Q: What does PBEsol on HSE06 geometries give for the W_Ti defect in antiferrodistortive strontium titanate (charge +1, spin 1/2, about C1 symmetry, nucleus: Ti with 6 O at 1.88 to 2.03 Å, 3.95 Å from the atom with the most spin) (remark: hardly checked against measurements for such a metal; some of the distortion may be the host's own; the orbital term is left out, and may be large)?
A: The axial ⁴⁷Ti hyperfine coupling b (A∥ = a + 2b) is 1.17 MHz.

Q: What does PBEsol on HSE06 geometries give for the Ti_Al–Hᵢ complex in wurtzite aluminum nitride (charge -1, spin 1/2, about Cs symmetry, nucleus: Ti with 1 H at 1.73 Å and 4 N at 1.99 to 2.13 Å, part of the defect and with the most spin) (remark: transition-metal guests' couplings missed their lab check; the orbital term is left out, and may be large)?
A: The axial ⁴⁷Ti hyperfine coupling b (A∥ = a + 2b) is -12.0 MHz.

Task: estimate the PBEsol on HSE06 geometries result for the As_Si–Ti_Si complex in 4H-silicon carbide (4H polytype, charge 0, spin 1/2, on the hexagonal site of Si and the quasi-cubic site of Si, about Cs symmetry, nucleus: Ti with 4 C at 2.01 to 2.13 Å, part of the defect and with the most spin) (remark: transition-metal guests' couplings missed their lab check; the orbital term is left out, and may be large).
Answer: axial ⁴⁷Ti hyperfine coupling b (A∥ = a + 2b) 8.92 MHz

Q: What does r2SCAN on HSE06 geometries give for the Re_Ti defect in rutile titanium dioxide (charge 0, spin 3/2, about D2h symmetry, nucleus: Ti with 6 O at 1.93 to 1.99 Å, 3.57 Å from the atom with the most spin, mean of 4 alike) (remark: hardly checked against measurements for such a metal; the orbital term is left out, and may be large; in a test radical the isotropic part was over 25% off the all-electron value)?
A: The axial ⁴⁷Ti hyperfine coupling b (A∥ = a + 2b) is -0.27 MHz.

Q: What does HSE06 hybrid DFT give for the C_O–Ti_Hf complex in hafnium oxide (space group Pca2₁, orthorhombic) (charge +1, spin 1/2, on the O site with 3 Hf at a mean 2.10 Å, about C1 symmetry, nucleus: Ti with 6 O at 1.92 to 2.20 Å and 1 C at 1.94 Å, part of the defect, 1.94 Å from the atom with the most spin) (remark: transition-metal guests' couplings missed their lab check; this charge is never the stable one; the electron may be partly the host's own; the orbital term is left out, and may be large)?
A: The axial ⁴⁷Ti hyperfine coupling b (A∥ = a + 2b) is -3.70 MHz.

Q: What does r2SCAN on HSE06 geometries give for the La_Zr–Ti_Hf complex in HZO (space group Pc, monoclinic) (polar orthorhombic phase, Hf and Zr in alternate (001) planes, charge -2, spin 1/2, about C1 symmetry, nucleus: Ti with 7 O at 1.92 to 2.48 Å, part of the defect and with the most spin) (remark: transition-metal guests' couplings missed their lab check; the orbital term is left out, and may be large; in a test radical the isotropic part was over 25% off the all-electron value)?
A: The axial ⁴⁷Ti hyperfine coupling b (A∥ = a + 2b) is 14.9 MHz.

Q: What does HSE06 hybrid DFT give for the F_O–Ti_Zr complex in m-zirconia (charge 0, spin 1/2, on the O site with 3 Zr at a mean 2.09 Å, about C1 symmetry, nucleus: Ti with 6 O at 2.03 to 2.27 Å and 1 F at 2.14 Å, part of the defect and with the most spin) (remark: transition-metal guests' couplings missed their lab check; the orbital term is left out, and may be large)?
A: The axial ⁴⁷Ti hyperfine coupling b (A∥ = a + 2b) is 17.7 MHz.